DFT results

With DFT (PBEsol), we obtain for HfZr3 in P63/mmc a density of states N(E) averaged over approximately E_F ± 0.2 eV of 0.933 states/eV per atom. Calculations on a (110) film of MnRh (about 8 Å thick, with Re for the outermost Mn) with DFT (PBE) yield a density of states N(E) averaged over approximately E_F ± 0.2 eV of 1.212 states/eV per atom, a spin polarisation in the vicinity of the Fermi level of 12.95 % and a largest atomic spin magnetic moment of 2.835 Bohr magnetons.